r2SCAN run on ZrCoSi (Pnma), (001) surface, 7.0 Å film finished: mean nearest-neighbour distance = 2.410 angstrom, height difference between the highest and lowest nuclei in the film = 5.875 angstrom, min. internuclear distance = 2.240 angstrom
HSE06+D3 run on zirconium(IV) selenide (P6̄m2, hexagonal), sheet, 3-layer slab finished: mean nearest-neighbour distance = 2.697 angstrom, distance between the outermost atomic planes = 16.49 angstrom, average spacing between adjacent layers = 6.584 angstrom
r2SCAN run on Nb-Mo-Cu compound Nb₅Mo₄Cu (P4/mmm, tetragonal), (110) face, thickness t = 9.1 Å finished: mean nearest-neighbour distance = 2.682 angstrom, height difference between the highest and lowest nuclei in the film = 6.758 angstrom, min. internuclear distance = 2.630 angstrom
r2SCAN run on Ti2Ru (I4/mmm), (100) surface, 4.6 Å film finished: mean nearest-neighbour distance = 2.563 angstrom, height difference between the highest and lowest nuclei in the film = 2.842 angstrom, min. internuclear distance = 2.526 angstrom
r2SCAN run on Ti₂GaC (titanium gallium carbide) (R3̄m, rhombohedral), (112̄0) face, thickness t = 9.1 Å finished: mean nearest-neighbour distance = 2.221 angstrom, height difference between the highest and lowest nuclei in the film = 7.557 angstrom, min. internuclear distance = 2.012 angstrom
r2SCAN run on KMnVF₆ (potassium manganese vanadium fluoride) (P312, trigonal), (112̄0) face, thickness t = 8.2 Å finished: mean nearest-neighbour distance = 1.987 angstrom, height difference between the highest and lowest nuclei in the film = 7.420 angstrom, min. internuclear distance = 1.816 angstrom
r2SCAN run on W-Cr compound WCr (Imma, orthorhombic), (001) face, thickness t = 8.5 Å finished: mean nearest-neighbour distance = 2.538 angstrom, height difference between the highest and lowest nuclei in the film = 6.316 angstrom, min. internuclear distance = 2.486 angstrom
r2SCAN run on Y₂InN (yttrium indium nitride) (Cmcm, orthorhombic), (110) face, thickness t = 10.3 Å finished: mean nearest-neighbour distance = 2.453 angstrom, height difference between the highest and lowest nuclei in the film = 9.229 angstrom, min. internuclear distance = 2.185 angstrom
r2SCAN run on Ta-Mo compound Ta₃Mo₄ (R3̄m, rhombohedral), (0001) face, thickness t = 6.5 Å finished: mean nearest-neighbour distance = 2.673 angstrom, height difference between the highest and lowest nuclei in the film = 5.211 angstrom, min. internuclear distance = 2.606 angstrom
HSE06+D3 run on hafnium tungstate (P3̄m1, trigonal), sheet, 2-layer slab finished: mean nearest-neighbour distance = 1.789 angstrom, distance between the outermost atomic planes = 13.24 angstrom, average spacing between adjacent layers = 6.286 angstrom
HSE06 run on AlNbO4 (C2/c), (010) surface, 10.1 Å film finished: mean nearest-neighbour distance = 1.825 angstrom, height difference between the highest and lowest nuclei in the film = 9.407 angstrom, min. internuclear distance = 1.734 angstrom
r2SCAN run on HfZrAs₂S₂ (Imm2, orthorhombic), (100) face, thickness t = 5.3 Å finished: mean nearest-neighbour distance = 2.500 angstrom, height difference between the highest and lowest nuclei in the film = 4.339 angstrom, min. internuclear distance = 2.403 angstrom
HSE06 run on Cd₂HgZn₂Se₅ (cadmium mercury zinc selenide) (R3m, rhombohedral), (112̄0) face, thickness t = 4.2 Å finished: mean nearest-neighbour distance = 2.483 angstrom, height difference between the highest and lowest nuclei in the film = 2.739 angstrom, min. internuclear distance = 2.383 angstrom
HSE06 run on Pb₂SeTe (P4/nmm, tetragonal), (001) face, thickness t = 12.6 Å finished: mean nearest-neighbour distance = 2.966 angstrom, height difference between the highest and lowest nuclei in the film = 9.515 angstrom, min. internuclear distance = 2.852 angstrom
r2SCAN run on Pd-Au compound Pd₂Au (C2/c, monoclinic), (001) face, thickness t = 4.6 Å finished: mean nearest-neighbour distance = 2.770 angstrom, height difference between the highest and lowest nuclei in the film = 2.451 angstrom, min. internuclear distance = 2.758 angstrom
PBEsol run on Mo-Co-Ni compound MoCoNi₂, (001) film, t_film ≈ 8 Å, surface ∥ parent {0001}_hex, Pt replacing the outermost Co finished: mean nearest-neighbour distance = 2.466 angstrom, distance between the outermost atomic planes = 6.524 angstrom, nearest-neighbour separation between a substitutional atom and the host film = 2.484 angstrom
r2SCAN run on Zr₃CoGe₂ (zirconium cobalt germanide) (Pnma, orthorhombic), (001) face, thickness t = 10.4 Å finished: mean nearest-neighbour distance = 2.535 angstrom, height difference between the highest and lowest nuclei in the film = 9.150 angstrom, min. internuclear distance = 2.343 angstrom
r2SCAN run on tetraberyllium boride (P4/nmm, tetragonal), (100) face, thickness t = 8.3 Å finished: mean nearest-neighbour distance = 1.958 angstrom, height difference between the highest and lowest nuclei in the film = 7.049 angstrom, min. internuclear distance = 1.882 angstrom
HSE06 run on Cs2PdS2 (Immm), (010) surface, 18.4 Å film finished: mean nearest-neighbour distance = 2.797 angstrom, height difference between the highest and lowest nuclei in the film = 17.73 angstrom, min. internuclear distance = 2.385 angstrom
PBEsol run on ThIrBi, (110) film, about 7 Å thick, with Y for the outermost Th finished: mean nearest-neighbour distance = 2.760 angstrom, distance between the outermost atomic planes = 5.012 angstrom, nearest-neighbour separation between a substitutional atom and the host film = 2.800 angstrom
r2SCAN run on Ir-Pt compound IrPt₃ (Pm3̄m, cubic), (111) face, thickness t = 13.5 Å finished: mean nearest-neighbour distance = 2.737 angstrom, height difference between the highest and lowest nuclei in the film = 11.34 angstrom, min. internuclear distance = 2.700 angstrom
PBEsol run on Mg4CuZn, (100) film, about 13 Å thick, with Cd for the outermost Mg finished: mean nearest-neighbour distance = 2.673 angstrom, distance between the outermost atomic planes = 11.42 angstrom, nearest-neighbour separation between a substitutional atom and the host film = 2.665 angstrom
r2SCAN run on TiNiSi-type LaPdSn, (001) face, thickness t = 11.9 Å finished: mean nearest-neighbour distance = 2.805 angstrom, height difference between the highest and lowest nuclei in the film = 10.51 angstrom, min. internuclear distance = 2.675 angstrom
r2SCAN run on Ta-W-Mo compound Ta₃WMo₂ (P4/mmm, tetragonal), (110) face, thickness t = 9.0 Å finished: mean nearest-neighbour distance = 2.729 angstrom, height difference between the highest and lowest nuclei in the film = 6.791 angstrom, min. internuclear distance = 2.701 angstrom
PBEsol run on FeCr₂Se₄ (iron chromium selenide) (C2/m, monoclinic), (110) face, thickness t = 17.0 Å finished: mean nearest-neighbour distance = 2.395 angstrom, height difference between the highest and lowest nuclei in the film = 16.02 angstrom, min. internuclear distance = 2.341 angstrom
r2SCAN run on Pd-Zn compound PdZn₅ (P6̄2m, hexagonal), (101̄0) face, thickness t = 12.2 Å finished: mean nearest-neighbour distance = 2.614 angstrom, height difference between the highest and lowest nuclei in the film = 10.66 angstrom, min. internuclear distance = 2.571 angstrom
PBEsol run on CaNiSi2, (11-20) film, about 8 Å thick (on the ordered crystal's own axes), with La for the outermost Ca finished: mean nearest-neighbour distance = 2.455 angstrom, distance between the outermost atomic planes = 5.984 angstrom, nearest-neighbour separation between a substitutional atom and the host film = 3.001 angstrom
r2SCAN run on RhPdBi4 (P4/mmm), (101) surface, 7.7 Å film finished: mean nearest-neighbour distance = 2.862 angstrom, height difference between the highest and lowest nuclei in the film = 5.761 angstrom, min. internuclear distance = 2.843 angstrom
r2SCAN run on Nb-Al compound Nb₅Al (Cmmm, orthorhombic), (010) face, thickness t = 13.6 Å finished: mean nearest-neighbour distance = 2.781 angstrom, height difference between the highest and lowest nuclei in the film = 11.24 angstrom, min. internuclear distance = 2.714 angstrom
r2SCAN run on La₄SbSe₂S (Imma, orthorhombic), (110) face, thickness t = 15.2 Å finished: mean nearest-neighbour distance = 2.998 angstrom, height difference between the highest and lowest nuclei in the film = 13.00 angstrom, min. internuclear distance = 2.858 angstrom
r2SCAN run on Ag8In (I4/mmm), (001) surface, 4.1 Å film finished: mean nearest-neighbour distance = 2.852 angstrom, height difference between the highest and lowest nuclei in the film = 2.260 angstrom, min. internuclear distance = 2.830 angstrom
HSE06 run on double perovskite La₂FeCoO₆ (R3̄, rhombohedral), (112̄0) face, thickness t = 10.9 Å finished: mean nearest-neighbour distance = 1.996 angstrom, height difference between the highest and lowest nuclei in the film = 10.20 angstrom, min. internuclear distance = 1.820 angstrom